First-principles data

HSE06 gives interstitial Ag in 3C-SiC [F-43m] (remark: further charges may be stable) a transition level below conduction band (+1/0) of 0.04 eV.
HSE06 predicts that a sodium interstitial defect (Na_i) in gallium monoarsenide (GaAs) has a transition level below conduction band (+1/0) of 0.00 eV.